KFeF3 (#123) was studied in DFT (LDA), where its density of states within about 0.4 eV of the Fermi level equals 0.668 states/eV per atom and its largest spin moment on one atom equals 3.758 μB. Experimentally, KFeF3 (perovskite, Pm-3m) has an ordered moment of 4.4 μB (for Fe, neutron diffraction).